{"formula": "cubic B6K", "sg": "#221", "xc": "Meep, on r2SCAN", "extinction ratio of the wire grid at 365 nm [dB]": 8.6, "365 nm transmittance as a wire-grid polarizer [%]": 77}
{"formula": "tetragonal BaMo2O6Sr", "sg": "#123", "xc": "Meep, on r2SCAN", "extinction ratio of the wire grid at 365 nm [dB]": 0.7, "365 nm transmittance as a wire-grid polarizer [%]": 93}
{"formula": "hexagonal AlTbZn", "sg": "#194", "xc": "Meep, on r2SCAN", "extinction ratio of the wire grid at 365 nm [dB]": 30.9, "365 nm transmittance as a wire-grid polarizer [%]": 65}
{"formula": "hexagonal Cu3Pt2Tb", "sg": "#191", "xc": "Meep, on r2SCAN", "extinction ratio of the wire grid at 365 nm [dB]": 23.1, "365 nm transmittance as a wire-grid polarizer [%]": 66}
{"formula": "PrRuSi", "sg": "Pnma", "xc": "Meep, on r2SCAN", "extinction ratio of the wire grid at 365 nm [dB]": 33.1, "365 nm transmittance as a wire-grid polarizer [%]": 65}
{"formula": "SrCaZn2", "sg": "Pmc21", "xc": "Meep, on r2SCAN", "extinction ratio of the wire grid at 365 nm [dB]": 10.4, "365 nm transmittance as a wire-grid polarizer [%]": 53}
{"formula": "orthorhombic Nd2Pb5Pd3", "sg": "#36", "xc": "Meep, on r2SCAN", "extinction ratio of the wire grid at 365 nm [dB]": 26.4, "365 nm transmittance as a wire-grid polarizer [%]": 67}
{"formula": "Nd2Cu2Hg", "sg": "Cmmm", "xc": "Meep, on r2SCAN", "extinction ratio of the wire grid at 365 nm [dB]": 24.8, "365 nm transmittance as a wire-grid polarizer [%]": 65}